VMnCo2 (P4/mmm); r2SCAN meta-GGA; mean imaginary dielectric constant ε₂ due to interband transitions at wavelengths of 800 to 2500 nm 36
YRu2SiC (Cmcm); r2SCAN meta-GGA; mean imaginary dielectric constant ε₂ due to interband transitions at wavelengths of 800 to 2500 nm 30
Ba2Cu3Si5 (Ibam); r2SCAN meta-GGA; mean imaginary dielectric constant ε₂ due to interband transitions at wavelengths of 800 to 2500 nm 36
La2BiNF (I-4m2); r2SCAN meta-GGA; mean imaginary dielectric constant ε₂ due to interband transitions at wavelengths of 800 to 2500 nm 1.1
Rh3Te8 (R-3); r2SCAN+rVV10; mean imaginary dielectric constant ε₂ due to interband transitions at wavelengths of 800 to 2500 nm 14
Ti4NbNi5Sn5 (R3m); r2SCAN meta-GGA; mean imaginary dielectric constant ε₂ due to interband transitions at wavelengths of 800 to 2500 nm 4.3
Ce2NbWN6 (P21/c); r2SCAN meta-GGA; mean imaginary dielectric constant ε₂ due to interband transitions at wavelengths of 800 to 2500 nm 12
LaRu (P63/mmc); r2SCAN meta-GGA; mean imaginary dielectric constant ε₂ due to interband transitions at wavelengths of 800 to 2500 nm 14